DFT results

1. Ca₂AcPI₄ (P3m1, #156): DFT (r2SCAN) formation enthalpy -1.80 eV atom⁻¹
2. Ba₄Zr₃TeO₁₂ (Im-3m, #229): DFT (r2SCAN) crystal density 6.25 g/cm^3, decomposition energy (negative if stable) 77 meV per atom, cohesive energy per atom 6.22 eV atom⁻¹
3. Sc₆PbB₁₀Bi (P3m1, #156): r2SCAN+rVV10 crystal density 5.74 g/cm^3, decomposition energy (negative if stable) 84 meV per atom, cohesive energy per atom 6.00 eV atom⁻¹, density of states at the Fermi level 0.38 per eV per atom
4. BiSiS3 (R-3): rev-vdW-DF2 atomic volume 24.3 Å3/atom
5. ScZr₂N (Cmmm, #65): DFT (r2SCAN) formation enthalpy -0.99 eV atom⁻¹
6. Ra₃Ge₂Po₆ (R-3c, #167): DFT (r2SCAN) shear modulus 9 GPa, E 23 GPa
7. Cs₂TaF₇ (P1, #1): DFT (r2SCAN) magnetization M 0.00 μB per atom
8. Ca₃CdTa₄O₁₄ (R-3m, #166): hybrid DFT (HSE06) theoretical direct gap Eg^dir 4.47 eV
9. Nb₇C₆ (R-3, #148): DFT (PBEsol) formation enthalpy -0.67 eV atom⁻¹
10. MgZrAs₂ (P6₃mc, #186), compare: mixture: PBEsol against the same mixture relaxed again energy above the competing phase assemblage at the GGA-PBEsol level 41 meV per atom
11. Mg₂Hf₃O₈ (P4₃32, #212): DFT (r2SCAN) K0 105 GPa
12. T′-lanthanum cuprate (I4/mmm, #139): r2SCAN+U shear modulus 66 GPa, E 170 GPa [experiment: La2CuO4 (Cmce): shear modulus = 63 GPa (ceramic, corrected to zero porosity), Young's modulus = 152 GPa (ceramic, corrected to zero porosity)]